DFT results

* Pd4W [I4/m]: EAM (force field) bulk modulus 159 GPa
* Au2NiSc3 [P-3m1]: DFT (PBEsol) bulk modulus 116 GPa